Computed values

Calculations on ZnGeTe2 (R3m) with HSE06 yield an energy of formation of -0.22 eV/atom. Calculations on SiTe (P2_13, cubic) with r2SCAN+rVV10 yield a net moment of 0.00 μB/atom. With r2SCAN, we obtain for Lu2PdC3 (P4/nmm, tetragonal) a mean screening shift of Pd 3d5/2 of 0.53 eV. Calculations on MgBeC (P4/nmm, tetragonal) with r2SCAN+rVV10 yield an energy of formation of 0.03 eV/atom. With perturbation theory (r2SCAN), we obtain for Li6SnGeSb6Te14 (R3, rhombohedral) (temperature: 600, bands: hse06, carriers: electrons, doping: 19) an electronic permittivity, as AMSET was given it of 22.0. With r2SCAN, we obtain for PdF2-type NiF2 (Pa-3) a net moment of 0.00 μB/atom. With Boltzmann equation in the hybrid HSE06, we obtain for Zn2SnAs2Se (I-4m2, tetragonal) (temperature: 300) a mean lattice thermal conductivity at 300 K by the Boltzmann equation in HSE06 of 13.96 W/(m K), a lattice thermal conductivity in its worst direction at 300 K by the Boltzmann equation in HSE06 of 10.16 W/(m K), a ratio of the best direction's lattice thermal conductivity to the worst's at 300 K by the Boltzmann equation in HSE06 of 1.56, a mean width of the phonons, as a share of their frequency, at 300 K by the Boltzmann equation in HSE06 of 1.01 % and a share of the lattice thermal conductivity that is tunnelling between modes at 300 K by the Boltzmann equation in HSE06 of 0.73 %. Calculations on ScPt6In (Fm-3m) with r2SCAN yield a net moment of 0.00 μB/atom. Calculations on TiTe (P6_3/mmc, hexagonal) with r2SCAN+rVV10 yield an energy of formation of -0.78 eV/atom. Calculations on CuSnF6 (P-1, triclinic) with r2SCAN+U yield a bulk modulus of 29 GPa. With r2SCAN, we obtain for the Sr2HgGe (331) surface (Fm-3m, cubic) a surface energy of 0.63 J/m2. Calculations on the (11-1) surface of ZnI3 (C2) with r2SCAN yield a surface energy of 0.11 J/m2. With r2SCAN, harmonic, we obtain for Sc2MoB5 (Cmcm, orthorhombic) a lowest optical phonon at Γ (negative if imaginary) by r2SCAN of 126 cm⁻¹, a highest phonon at Γ without the LO shift by r2SCAN of 819 cm⁻¹, a lowest phonon among the waves that double the cell (negative if imaginary) by r2SCAN of -31 cm⁻¹, a most imaginary phonon (negative, or 0 if there is none) by r2SCAN of -31 cm⁻¹ and a top of the phonon spectrum by r2SCAN of 821 cm⁻¹. Calculations on HgGaAlSiAs4 (I-4, tetragonal) with HSE06 yield a theoretical band gap of 1.51 eV. With r2SCAN, we obtain for Li2TiS3 (C2/m, monoclinic) an electronic permittivity of 9.07, a lowest optical vibration at Γ of -33 cm⁻¹ and a highest vibration at Γ, with the longitudinal shift of 415 cm⁻¹. With r2SCAN+rVV10, we obtain for Pd4Au6Po4Te7 (C2/m, monoclinic) a shear modulus of 15 GPa and a Young's modulus of 41 GPa. With r2SCAN, we obtain for V2Mn3Ge3 (P6_3/mcm, hexagonal) a highest zone-centre line's slope with pressure of 5.55 cm⁻¹ per GPa, a highest zone-centre line's Grüneisen parameter of 1.95, a highest Raman-active line's slope with pressure of 4.44 cm⁻¹ per GPa, a least Grüneisen parameter of a zone-centre line above 50 cm⁻¹ of 1.29, a bulk modulus under hydrostatic pressure of 120 GPa and a highest vibration at Γ, without the longitudinal shift of 343 cm⁻¹. Calculations on the Li2Ti3Pd2CuIn3 (107) surface (I-4m2, tetragonal) with r2SCAN (remark: may be polar) yield a surface energy of 1.69 J/m2. Calculations on BaBe3O4 (P6322) with r2SCAN yield a net moment of 0.00 μB/atom. With r2SCAN+rVV10, we obtain for GaAl(H2S)BrCl5·H2O (P2_1, monoclinic) a shear modulus of 4 GPa and a Young's modulus of 11 GPa. Calculations on InAsS (P2_1/m, monoclinic) with r2SCAN+rVV10 yield a transmittance of daylight through a film 10 nm thick of 25 %, a plasmonic quality −ε1/ε2 at 633 nm of 0.00, a reflectance at 633 nm of 44 %, a contrast of the reflectance between polarisations at 633 nm of 13 points and a redness a* less yellowness b* of -1.0. With r2SCAN+rVV10, we obtain for ScZr2Te2 (I4mm, tetragonal) a bulk modulus of 45 GPa. Calculations on Cu2CdO4 (I4_1/a, tetragonal) (temperature: 300) with r2SCAN yield a lattice thermal conductivity along c at 300 K by the Boltzmann equation in r2SCAN of 10.58 W/(m K). Calculations on ordered Hg0.5Cd0.5P2 (Pc, monoclinic) with r2SCAN+rVV10 yield a density of 5.28 g/cm³, an energy above competing phases of 26 meV/atom and a cohesive energy of 2.80 eV/atom. Calculations on Na3Ag2AuS3 (Cmcm, orthorhombic) with r2SCAN yield an energy of formation of -0.72 eV/atom. Calculations on Hf7SiO16 (F-43m) with r2SCAN yield a net moment of 0.00 μB/atom. With r2SCAN, we obtain for the KLuMo2O8 (021) surface (Pbcn, orthorhombic) a surface energy of 0.43 J/m2. With rev-vdW-DF2, we obtain for Ta3N (Immm, orthorhombic) a volume of 14.7 Å³/atom. With HSE06, we obtain for α-Al2O3 an energy of formation of -3.15 eV/atom. Experiment gives it a formation enthalpy of -400.4 kcal/mol (α, 298.16 K). With r2SCAN+rVV10, we obtain for Na3LiCd2Ge2Se8 (P-4, tetragonal) a volume of 26.7 Å³/atom. With r2SCAN+rVV10, we obtain for NaCaTmS3 (Imm2, orthorhombic) (remark: 4f moments left out) a net moment of 0.00 μB/atom. With HSE06, we obtain for Be2GeO4 (I-42d, tetragonal) a theoretical band gap of 6.02 eV.